First-principles data

Al4SiC4 in P63mc, +0.75% biaxial strain in the (0001) plane | HSE06 | relative change in the (0001) interplanar spacing: -0.203 %
trigonal GaAlBP3 in P3m1, +1.5% biaxial strain in the (0001) plane | r2SCAN | relative change in the (0001) interplanar spacing: -0.590 %
hexagonal CuS (copper monosulfide) in P63mc, -1.2% biaxial strain in the (0001) plane | r2SCAN | relative change in the (0001) interplanar spacing: 1.266 %
VRuCoSi3 in R3m, -2% biaxial strain in the (0001) plane | r2SCAN | relative change in the (0001) interplanar spacing: 1.688 %
rhombohedral perovskite potassium niobium oxide, +2% biaxial strain in the (0001) plane | r2SCAN | relative change in the (0001) interplanar spacing: -0.921 %
SiSn in P-6m2, +1% biaxial strain in the (0001) plane | r2SCAN | relative change in the (0001) interplanar spacing: -0.297 %
rhombohedral lithium silver chloride (Li3AgCl4) in R3m, +1% biaxial strain in the (0001) plane | r2SCAN | relative change in the (0001) interplanar spacing: -0.834 %
trigonal Mg2SeTe in P3m1, -1.5% biaxial strain in the (0001) plane | r2SCAN | relative change in the (0001) interplanar spacing: 1.258 %
trigonal indium gallium nitride (In2GaN3) in P-3m1, +2% biaxial strain in the (0001) plane | PBEsol | relative change in the (0001) interplanar spacing: -0.987 %
trigonal lithium strontium zinc fluoride (LiSrZnF6) in P312, +1.5% biaxial strain in the (0001) plane | r2SCAN | relative change in the (0001) interplanar spacing: -1.564 %
Sc2InAl3N6 in P-3m1, +0.8% biaxial strain in the (0001) plane | r2SCAN | relative change in the (0001) interplanar spacing: -0.278 %
trigonal lanthanum aluminum silicide (LaAl2Si2) in P-3m1, +2% biaxial strain in the (0001) plane | r2SCAN | relative change in the (0001) interplanar spacing: -1.534 %
hexagonal zirconium indium nitride (Zr2InN) in P63/mmc, -0.75% biaxial strain in the (0001) plane | r2SCAN | relative change in the (0001) interplanar spacing: 0.619 %
trigonal sodium hafnium nitride (NaHf2N3) in P-3m1, +1% biaxial strain in the (0001) plane | HSE06 | relative change in the (0001) interplanar spacing: -0.333 %
Mg2Pd3Sb in P-3m1, +2.4% biaxial strain in the (0001) plane | r2SCAN | relative change in the (0001) interplanar spacing: -1.552 %
WMo2Se2Te4 in P-6m2, -4.5% biaxial strain in the (0001) plane | r²SCAN+rVV10 | relative change in the (0001) interplanar spacing: 1.925 %
hexagonal PtIr2Cu3 intermetallic in P-6m2, +2.25% biaxial strain in the (0001) plane | r2SCAN | relative change in the (0001) interplanar spacing: -1.894 %
K2SeS in P63mc, +4.5% biaxial strain in the (0001) plane | r2SCAN | relative change in the (0001) interplanar spacing: -3.464 %
rhombohedral magnesium zinc telluride (MgZnTe2) in R3m, -0.75% biaxial strain in the (0001) plane | r2SCAN | relative change in the (0001) interplanar spacing: 0.491 %
trigonal hafnium zirconium carbide (HfZr2C3) in P3m1, +0.8% biaxial strain in the (0001) plane | HSE06 | relative change in the (0001) interplanar spacing: -0.765 %
trigonal InGa3Te3Se in P3m1, +0.75% biaxial strain in the (0001) plane | r²SCAN+D3(BJ) | relative change in the (0001) interplanar spacing: -0.431 %
rhombohedral scandium gallium aluminum nitride (ScGa2Al2N5) in R3m, +0.5% biaxial strain in the (0001) plane | HSE06 | relative change in the (0001) interplanar spacing: -0.225 %
trigonal SiGe in P-3m1, +0.75% biaxial strain in the (0001) plane | HSE06 | relative change in the (0001) interplanar spacing: -0.205 %
hexagonal MoTe2 (molybdenum ditelluride) in P-6m2, +3% biaxial strain in the (0001) plane | r²SCAN+rVV10 | relative change in the (0001) interplanar spacing: -1.009 %